DFT results

At the r²SCAN+rVV10 level, rubidium chloride (100)/indium(I) iodide (010), coincidence cell 2 shows a work of separation of 0.200 J m⁻², a minimum interfacial distance of 3.37 Å and an interface dipole potential of -0.447 eV.

According to r²SCAN+rVV10 with HSE06 band edges, Pm-3m PrMg(110) on F-43m ZnS(110) (remark: this method failed a lab check: a barrier's change between two metals on one substrate; 4f levels left out) has a ΦBn of 1.00 eV and a ΦBp of 2.40 eV.

According to r²SCAN+rVV10, hexagonal niobium nitride (10-10)/cubic gallium nitride (100) has a minimum interfacial distance of 1.98 Å and an interface dipole potential of 0.832 eV.

According to r²SCAN+rVV10, Ta4C2N in P6_3/mmc has a density of 14.80 g/cm3, an energy above the lowest-energy combination of other phases of 79 meV/atom, a cohesion energy of 8.51 eV per atom and a total DOS at the Fermi energy of 0.29 per eV per atom.

At the r²SCAN+rVV10 with HSE06 band edges level, Fm-3m NaCl(110) on Pbcn CaNb2O6(100) shows a valence band discontinuity ΔEv (positive if higher in NaCl) of 0.280 eV and a conduction band discontinuity ΔEc (positive if higher in NaCl) of 1.68 eV.

At the r²SCAN+rVV10 level, FeCo(110)/boron(11-20) (remark: this method failed a lab check: work of separation) shows a work of separation of 3.44 J m⁻².

At the r²SCAN+rVV10 with HSE06 band edges level, lithium bromide (110) grown on potassium selenide (110), coincidence cell 2 shows a valence band discontinuity ΔEv (positive if higher in LiBr) of -2.04 eV and a conduction band discontinuity ΔEc (positive if higher in LiBr) of 1.13 eV.

At the HSE06 + spin-orbit coupling level, a gallium arsenide/aluminum phosphide heterostructure, pseudomorphic on GaAs0.125P0.875(110) shows a conduction band discontinuity ΔEc (positive if higher in AlP) of -0.363 eV, a valence band discontinuity ΔEv (positive if higher in GaAs) of 1.38 eV, a theoretical band gap Eg of GaAs of 1.23 eV and a theoretical band gap Eg of AlP of 2.25 eV.